Calculated properties

| compound | symmetry | functional | result |
|---|---|---|---|
| ordered MgIn₀.₅Ga₀.₅ | Fm-3m, #225 | DFT (r2SCAN) | volumetric mass density 4.66 g/cm^3; decomposition energy ΔEd (compound minus competing phases) 65 meV/atom; Fermi-level density of states 0.26 per eV per atom |
| HfVSb | I4/mmm, #139 | DFT (r2SCAN) | volumetric mass density 10.13 g/cm^3; decomposition energy ΔEd (compound minus competing phases) 24 meV/atom; E_coh 4.94 eV atom⁻¹; Fermi-level density of states 0.47 per eV per atom |